Calculated properties

- Si: silicon with 3 N added and 1 Si removed, in charge state +1, structure c8e9a5: PBEsol ΔE vs. initial structure -1.31 eV
- tetragonal LaPt2Sn2(113) (#129): r2SCAN meta-GGA E_surf 1.04 J/m^2